Calculated properties

Au3Bi2CsKNa (R3m) was studied in PET-OMAD-S (machine-learned potential), where its formation energy equals -0.31 eV/atom.